{"compound": "Au₃Cu", "space_group": "Pm-3m", "system": "averaged over orientations, single crystal with fully diffuse surfaces", "method": "r²SCAN with spin–orbit coupling + a Boltzmann size-effect model", "remark": "not checked against measurements; its bulk resistivity comes from a calculation that missed its lab check", "ρ_film (5 nm, 295 K) [μΩ cm]": 16.3, "ρ_film (10 nm, 295 K) [μΩ cm]": 11.6, "ρ_film (20 nm, 295 K) [μΩ cm]": 8.90, "ρ_film (50 nm, 295 K) [μΩ cm]": 7.19}
{"compound": "Ga in place of one Ru atom 0.8 Å below the stepped Ru(10-15) surface", "method": "r²SCAN+rVV10 on rescaled rev-vdW-DF2 geometries", "remark": "the same calculation in rev-vdW-DF2 missed its lab check on pure metals", "E_subst for Ga replacing Ru, with μ(Ga) = E(GaH₃, gas) − (3/2)E(H₂, gas) and μ(Ru) = E(solid Ru) per atom [eV]": -2.99, "segregation energy relative to the equivalent site 3.9 Å below the surface (negative if this site is favored) [eV]": -1.24}
{"compound": "amorphous oxide with a metal composition of In:Ga:Zn = 5:1:6", "system": "In atom (bonded to 6 O; 3.61 Å from the defect) at an O vacancy (charge +2; the missing O was bonded to 4 In; nearest metals In at 1.8 Å, In at 2.2 Å, In at 2.2 Å, In at 2.8 Å and In at 3.6 Å)", "method": "DFT-r2SCAN", "remark": "not checked against measurements; a learned potential made the glass; includes a lasting rearrangement of the glass; without the cell's charged background, about 0.2 eV higher per unit of positive charge; with the core hole its sign may differ", "initial-state chemical shift of the In 1s binding energy from its mean in the defect-free film [eV]": -0.30, "initial-state contribution to the In 1s binding energy shift, referenced to the same atom with no defect present [eV]": 0.02}
{"compound": "bare Cu(111) surface", "system": "ordered monolayer of the phosphonic acid C12H11O3P (R-PO(OH)2 → RPO3H* + ½ H2, R = biphenyl-4-yl), 3.64 molecules per nm², 1 per cell", "method": "BEEF-vdW on rev-vdW-DF2 geometries", "remark": "not checked against measurements", "per-molecule reaction energy ΔE_r (from the uncoated surface and gaseous reactant, ΔE_r < 0 favorable) [eV]": -1.40, "φ (uncoated substrate) [eV]": 4.99}
{"compound": "surface-bound C₂H₅ on the mixed Al/Ir-terminated (110) plane of IrAl", "system": "1.02 nm² cell", "method": "rev-vdW-DF2", "remark": "not checked against measurements; a forced packing, past saturation", "adlayer formation energy per adsorbate at 9.8/nm², with gaseous CH₄ and H₂ as reference states [eV]": 2.03}
{"compound": "low-density a-InGaZnO₄ (ρ = 4.75 g/cm³)", "system": "Zn atom (bonded to 4 O and 1 H; to 5 O without the defect; 1.68 Å from the defect) at an O vacancy holding one H (charge +1; as H on metal; the missing O was bonded to 1 In, 1 Ga and 2 Zn; nearest metals Zn at 1.7 Å, Zn at 1.9 Å, Ga at 2.2 Å, In at 2.5 Å and Zn at 3.1 Å)", "method": "DFT-r2SCAN", "remark": "not checked against measurements; a learned potential made the glass; without the cell's charged background, about 0.2 eV higher per unit of positive charge; with the core hole its sign may differ", "initial-state chemical shift of the Zn 1s binding energy from its mean in the defect-free film [eV]": 0.15, "initial-state contribution to the Zn 1s binding energy shift, referenced to the same atom with no defect present [eV]": 0.58}
{"compound": "rutile TiO2 with 1 La for Ti and 1 Ta for Ti in 16 formula units", "system": "lowest arrangement found, stress-free, space group P1, the ideal rutile cell's axes a ≤ b, single domain at 0 K and fixed strain", "method": "r²SCAN+rVV10 with PBEsol's Born charges and ε∞", "remark": "this method missed its lab check; the rutile cell is partly reconstructed; the rutile cell can't hold a distortion that may lower it; the cell is polar, so this may be a frozen ferroelectric's response; undoped rutile TiO2 comes out much too soft", "lowest principal value of the static dielectric constant κ": 60.4, "median eigenvalue of the static permittivity tensor ε_s": 149, "static relative permittivity ε_r (maximum principal value)": 188}
{"compound": "a shorted capacitor of wurtzite AlN (0001) between Ti-ended TiC(111) electrodes", "system": "8 cation planes thick, rock-salt TiC strained to fit the film, abrupt single-domain model, planes counted from the interface that the polarization points away from", "method": "r²SCAN+rVV10", "remark": "not checked against measurements", "Bader charge averaged over the cations in cation plane 1 [e]": 2.39, "Bader charge averaged over the cations in cation plane 2 [e]": 2.40, "Bader charge averaged over the cations in cation plane 3 [e]": 2.40, "Bader charge averaged over the cations in cation plane 4 [e]": 2.40, "Bader charge averaged over the cations in cation plane 5 [e]": 2.40, "Bader charge averaged over the cations in cation plane 6 [e]": 2.40}
{"compound": "atomic F adsorbed on AlN(0001) where three quarters of the top Al atoms bear OH and one quarter bear H₂O", "system": "coverage 1.00 per nm²", "method": "RPBE-D3//r²SCAN+rVV10", "remark": "not checked against measurements; the slab has an unscreened polarization field; the surface is metastable, as it has a lower form; a bond of the surface opens", "energy of adsorption, negative when adsorption is favorable [eV]": -1.68, "adsorption energy referenced to half a gas-phase F₂ molecule [eV]": -0.70}
{"compound": "SrAuIn", "space_group": "Pnma", "system": "r2SCAN structure, axes b < a < c", "method": "LAK", "Sharvin conductance per unit area through the (001) plane [×10¹⁵ S/m²]": 0.279, "Sharvin conductance per unit area through the (100) plane [×10¹⁵ S/m²]": 0.219, "Sharvin conductance per unit area through the (010) plane [×10¹⁵ S/m²]": 0.294, "Sharvin conductance per unit area through the (110) plane [×10¹⁵ S/m²]": 0.280, "Sharvin conductance per unit area through the (101) plane [×10¹⁵ S/m²]": 0.257, "Sharvin conductance per unit area through the (011) plane [×10¹⁵ S/m²]": 0.301}
{"compound": "the Si vacancy on Ru/Si-terminated CsCl-type RuSi(110)", "system": "ideal cut", "method": "RPBE + transition-state theory with r²SCAN vibrations", "remark": "the same calculation in r2SCAN missed its lab check on pure metals' adatoms", "log10 D_defect (cm²/s) at 300 °C, ∥ [001]": -8.6, "decimal logarithm of the thickness-weighted surface mass diffusivity δD in cm³/s at 100 °C, [001] direction, in the stoichiometric crystal": -48.3, "decimal logarithm of the thickness-weighted surface mass diffusivity δD in cm³/s at 300 °C, [001] direction, in the stoichiometric crystal": -34.9, "decimal logarithm of the thickness-weighted surface mass diffusivity δD in cm³/s at 400 °C, [001] direction, in the stoichiometric crystal": -31.2}
{"compound": "monolayer of MoS2", "system": "one impact of a neutral 25 eV Ar atom, incident along the normal, aimed at a point 0.1 Å from the middle of the widest gap between the top atoms, on a line that passes 1.73 Å from S at the top and 1.87 Å from S at the top, slab at 0 K, depths below the host's highest atom, negative above it", "method": "r²SCAN molecular dynamics", "remark": "one trajectory, not a mean", "instantaneous projectile kinetic energy (t = 80.6 fs) [eV]": 0.02, "instantaneous projectile kinetic energy (t = 164.8 fs) [eV]": 0.01, "instantaneous projectile kinetic energy (t = 261.8 fs) [eV]": 1.89, "instantaneous projectile kinetic energy (t = 307.9 fs) [eV]": 4.92, "instantaneous projectile kinetic energy (t = 334.2 fs) [eV]": 5.12}
{"compound": "non-polar orthorhombic (Pbcn) HfO2 with Ce on 6.25% of the cation sites, with the dopants filling adjacent cation planes in turn, normal to the polar phase's b axis", "system": "stress-free, Hf30Ce2O64 cell", "method": "r²SCAN+rVV10", "remark": "not checked against measurements", "ΔE relative to the polar Pca2_1 phase [meV per formula unit]": 65.9}
{"compound": "reaction Ti(NH2)CpCl3* → Ti(HCl)Cp(NH)Cl2* on N/Ti-terminated TiN(100)", "method": "RPBE//rev-vdW-DF2", "remark": "no saddle, and the path may rise further; a reactant or product has no intact minimum", "barrier along the proposed path, relative to the adsorbed reactant [eV]": 2.39}
{"compound": "SiH(NMe2)3 adsorbed on bare bixbyite Y2O3(111)", "system": "coverage 0.52 per nm², intact", "method": "r²SCAN+rVV10", "remark": "at best metastable, as a reacted form is lower in r2SCAN+rVV10", "total Bader charge summed over the adsorbate atoms, net of nuclear charge [e]": -0.04, "VL shift upon adsorption [eV]": -0.72}
{"compound": "polar o-Hf₀.₅Zr₀.₅O₂ with 3.12% of the cations replaced by Ca and 1.56% of the O sites left vacant as compensation", "system": "(001) film at -3% biaxial strain, one quasi-random Zr16Hf15CaO63 cell, single domain, axis 1 the long one and 3 along the polarization as counted from fluorite", "method": "DFT-PBEsol", "remark": "not checked against measurements", "e31 piezoelectric coefficient [C/m2]": -0.17, "e32 piezoelectric coefficient [C/m2]": -1.84, "e15 piezoelectric coefficient [C/m2]": 0.10, "e24 piezoelectric coefficient [C/m2]": 0.89}
{"compound": "CH₃CH₂CH₃ on the Si-terminated (111) surface of CoSi₂", "method": "rev-vdW-DF2", "ΔZPVE on adsorption [eV]": 0.01, "q_Bader(ads) [e]": -0.04, "adsorption-induced work function change at a coverage of one adsorbate per 1.12 nm² [eV]": -0.08, "upper end of the adsorbate's harmonic vibrational spectrum [1/cm]": 2997}
{"compound": "a-HfO₂ on monolayer MoS₂", "system": "O atom (bonded to 3 Hf at 2.00 to 2.30 Å; 3.5 Å from the defect's centre; 6.7 Å into the amorphous HfO2 from the interface) at an O vacancy (charge +2; 6.1 Å into the amorphous HfO2 from the interface) in a stack", "method": "HSE06 on HSE06+D3(BJ) geometries", "remark": "one small model of the interface; includes a wider rearrangement of the stack", "net charge on O from ground-state IAO population analysis [e]": -0.75}
{"compound": "one lithium atom on free-standing monolayer 1H-MoS₂ with one molybdenum vacancy", "system": "at its deepest site", "method": "r²SCAN+rVV10", "distance from the sheet's mid-plane [Å]": 0.00, "Bader charge of Li [e]": 0.88, "Hirshfeld spin moment of Li [Bohr magnetons]": 0.01, "total spin magnetic moment [Bohr magnetons]": 1, "closest Li–S distance [Å]": 2.50, "closest Li–Mo distance [Å]": 3.20}
{"compound": "gas-phase dissociative electron attachment e⁻ + n-C6H14 → nPr⁻ + nPr", "system": "parent molecule: hexane", "method": "ωB97M-V//ωB97X-D3(BJ)", "remark": "not checked against measurements", "0 K thermochemical threshold energy [eV]": 3.80}
{"compound": "gas-phase dissociation NHMe → CH3 + NH", "system": "parent molecule: methylaminyl radical", "method": "PBE0-D3(BJ)//ωB97X-D3(BJ)", "remark": "not checked against measurements", "BDE(0 K) [eV]": 3.36}
{"compound": "gaseous SiF3(OEt)", "system": "name: ethoxytrifluorosilane", "method": "B2GP-PLYP-D3(BJ)//ωB97X-D3(BJ)", "remark": "not checked against measurements", "VIE [eV]": 11.92, "AIE [eV]": 10.88}
{"compound": "otherwise H-covered 4H-SiC(0001)", "system": "reaction C2H4(g) → C2H4* (addition to dangling bonds; one C atom bonds to each site) at two neighbouring top atoms (bare Si and bare Si), 0.98 nm² cell", "method": "rev-vdW-DF2//r²SCAN+rVV10", "remark": "not checked against measurements; its electronic state is in doubt", "reaction energy ΔE, separated reactants → product [eV]": -3.80}
{"compound": "IrSnZr", "space_group": "P-62m", "system": "r2SCAN structure", "method": "r²SCAN + Boltzmann transport with a constant mean free path", "remark": "not checked against measurements", "Δρ_⊥/ρ_0 (orbital, averaged over three axes, Bλ = 100 T·nm) [%]": 0.60, "Δρ_⊥/ρ_0 (orbital, averaged over three axes, Bλ = 1000 T·nm) [%]": 42, "orbital Δρ_∥/ρ_0 averaged over three axes at Bℓ = 100 T·nm [%]": 0.20, "orbital Δρ_∥/ρ_0 averaged over three axes at Bℓ = 1000 T·nm [%]": 7.2}